{"formula": "Ti–O bond cleavage in Ti(OH)3-OTi(OH)3 (a cluster model of TiO2) by OH⁻ in aqueous solution", "case": "+1 explicit H2O, [etchant] = 1 M, hydrolytic route", "xc": "ωB97M-V/SMD//B3LYP-D4", "remark": "this method missed its lab check; the metal has fewer neighbors than in many solids, so may react far more easily than its film; the metal may hold too few waters; with so few waters the barrier may be far off; ωB97M-V's barriers on metals are below measured ones; forms with a further bridge, which can be much lower, were left out", "ΔE‡_elec(gas) contribution to ΔG‡ (25 °C) [kJ/mol]": 24.4, "solvation part of ΔG_act (continuum model, T = 25 °C) [kJ/mol]": 13.1, "contribution of the zero-point energy change to the free energy of activation at 25 °C [kJ/mol]": -7.6, "ΔH_therm contribution to ΔG‡(25 °C) [kJ/mol]": -0.9, "entropic contribution (−TΔS‡) to the Gibbs free energy of activation at 25 °C [kJ/mol]": -0.1}